First-principles data

* Ga2SiTe (No. 122): PBEsol, with HSE06's band energies electron transport relaxation time τ_e 47 fs, best-axis electron mobility from a full-matrix-element calculation 310 cm²/Vs, absolute value of the Seebeck coefficient S at n = 10¹⁸ cm⁻³ (n-type, same model) 490 μV K⁻¹, m*_DOS (electrons, HSE06 bands) 1.08 m_0, electron mobility perpendicular to the c axis in a tetragonal, trigonal or hexagonal crystal 310 cm²/Vs, product of the electron mobility and the 3/2 power of the relative DOS effective mass 280 cm²/Vs